We ran r2SCAN+rVV10 on RbNaSnO3 in C2/c and found that its ρ is 4.77 g/cm³, its decomposition energy ΔE_d (compound minus competing phases) is 42 meV/atom and its atomisation energy per atom is 4.19 eV per atom. We ran DFT (r2SCAN) on ScNi in Cmcm and found that its ρ is 5.45 g/cm³, its decomposition energy ΔE_d (compound minus competing phases) is 22 meV/atom, its atomisation energy per atom is 4.78 eV per atom and its total DOS at the Fermi energy is 0.70 per eV per atom. When RbCaCl3 in Pm-3m is calculated with r2SCAN+rVV10, the ρ is 2.54 g/cm³ and the atomisation energy per atom is 4.02 eV per atom. We ran r2SCAN+U on UV2O6 in P-31m and found that its ρ is 7.04 g/cm³ and its decomposition energy ΔE_d (compound minus competing phases) is 63 meV/atom. When SrTiF6 in R-3 is calculated with DFT (r2SCAN), the ρ is 4.09 g/cm³ and the atomisation energy per atom is 5.40 eV per atom. We ran r2SCAN+rVV10 on Na2MgSnTe4 in Pmn21 and found that its ρ is 3.88 g/cm³, its decomposition energy ΔE_d (compound minus competing phases) is 59 meV/atom and its atomisation energy per atom is 2.90 eV per atom. When KI3Cl2 in C2 is calculated with r2SCAN+rVV10, the ρ is 3.72 g/cm³ and the atomisation energy per atom is 2.17 eV per atom. As measured, GaCl3 (phase not stated) has a density of 2.47 g/cm³ (solid). When GaCl3 in C2/m is calculated with r2SCAN+D4, the ρ is 2.51 g/cm³. We ran r2SCAN+rVV10 on LiBaP in P213 and found that its ρ is 3.71 g/cm³, its decomposition energy ΔE_d (compound minus competing phases) is 44 meV/atom and its atomisation energy per atom is 3.54 eV per atom. Experimentally, Ag2HgS2 (P21/c) has a density of 7.846 g/cm³ (imiterite, calculated from cell, X-ray). When imiterite (Ag2HgS2) in P21/c is calculated with DFT (r2SCAN), the ρ is 7.69 g/cm³ and the atomisation energy per atom is 2.59 eV per atom. When CaPbO3 in C2/m is calculated with DFT (r2SCAN), the ρ is 6.25 g/cm³ and the atomisation energy per atom is 4.41 eV per atom. In experiments on Li2SiF6 (hexagonal, P321), the density is 2.8 g/cm³. We ran DFT (r2SCAN) on Li2SiF6 in P-3m1 and found that its ρ is 2.01 g/cm³, its decomposition energy ΔE_d (compound minus competing phases) is 100 meV/atom and its atomisation energy per atom is 4.74 eV per atom. When LaAlN2 in I-42d is calculated with DFT (r2SCAN), the ρ is 5.71 g/cm³, the decomposition energy ΔE_d (compound minus competing phases) is 170 meV/atom and the atomisation energy per atom is 5.70 eV per atom. We ran DFT (r2SCAN) on Sm3BiO7 in Cmcm and found that its ρ is 7.94 g/cm³. We ran r2SCAN+rVV10 on NaBeF3 in C2/c and found that its ρ is 2.73 g/cm³, its decomposition energy ΔE_d (compound minus competing phases) is -7 meV/atom and its atomisation energy per atom is 4.89 eV per atom. When SrNi2Si2 in I4/mmm is calculated with DFT-PBE, the ρ is 5.15 g/cm³, the decomposition energy ΔE_d (compound minus competing phases) is 5 meV/atom, the atomisation energy per atom is 4.61 eV per atom and the total DOS at the Fermi energy is 0.62 per eV per atom.